Calculated properties

crystal  symmetry  case  functional  remark  highest Γ-point phonon frequency [1/cm]
ordered InAl0.5Ga0.5BN3  P1, #1  -  PBEsol  without LO-TO splitting  1277
Sr2OIBr  Ima2, #46  -  r2SCAN  without LO-TO splitting  468
LaYRhPd  Amm2, #38  -  PBEsol  without LO-TO splitting  161
Ta2Pt3  I4/mmm, #139  -  PET-OMat-S (machine-learned potential)  without LO-TO splitting  171
HfRhCuZn  I-4m2, #119  -  HSE06  without LO-TO splitting  199
NiAs-type SnCu  P63/mmc, #194  biaxially strained by +1.2% in the (10-10) plane  PBEsol  without LO-TO splitting  221
NaGaAs  C2/m, #12  biaxially strained by -3% in the (001) plane  PET-OMat-S (machine-learned potential)  without LO-TO splitting  255
LaSn2  I41/amd, #141  -  LDA  without LO-TO splitting  175
AgAlSiS4  I-4, #82  biaxially strained by +0.5% in the (001) plane  N12  without LO-TO splitting  532
CuIn3N2S2  P-4m2, #115  -  r2SCAN  without LO-TO splitting  514
Ta6CN5  Amm2, #38  -  PET-MAD-S 1.6 (machine-learned potential)  without LO-TO splitting  736
KIn2F7  Cmmm, #65  -  PET-MAD-S 1.6 (machine-learned potential)  without LO-TO splitting  548
ordered Ba1.5Sr0.5ZnPSb  Pm, #6  in the unit cell of Ba3SrZn2As2Sb2  PET-OMat-S (machine-learned potential)  without LO-TO splitting  324
TlVF6  R-3m, #166  in the unit cell of TlTaF6  PBEsol  without LO-TO splitting  643
1T-HfSe2  P-3m1, #164  ε_[11-20] = -1%, uniaxial  r2SCAN+D3(BJ)  without LO-TO splitting  225
CsNaH2I4  I422  -  r2SCAN  without LO-TO splitting  746
Ag2CuSbTe4  I-42m, #121  ε_[100] = -1%, uniaxial  PBEsol  without LO-TO splitting  180
KTlPb2Br6  R3, #146  -  PBEsol  without LO-TO splitting  147
Na2HgBr2I2  P1, #1  in the unit cell of Ag2HgBr2I2  HSE06  without LO-TO splitting  170
Mg3PBr3  Pm, #6  -  r2SCAN  without LO-TO splitting  430
AuGeBi  P3m1, #156  -  r2SCAN  without LO-TO splitting  153
Na2ZnSnSTe3  Cm  on the lattice of Ag2ZnSnSTe3  PBEsol  without LO-TO splitting  330
In3AuSb4  I-42m, #121  -  PET-OMAD-S (machine-learned potential)  without LO-TO splitting  170
Ca2Ta2O7  Fd-3m  at 7.5 GPa  r2SCAN  without LO-TO splitting  950